Computed values

When the O-decorated Σ9 (114)[1-10] symmetric tilt grain boundary in bcc W (solute in interstitial positions, 4.69 per nm² of boundary area) is calculated with PBEsol + Landauer transport (remark: the same calculation in r2SCAN missed its lab check on pure metals' clean boundaries; the solute changed the boundary's structure; the functionals differ widely on the added resistance; may not be converged), the specific resistance added to the clean boundary's is 0.19 fΩ m², the specific resistance is 1.41 fΩ m², the mean electron reflection probability is 57.4 % and the Landauer conductance per area is 0.4055 ×10¹⁵ S/m².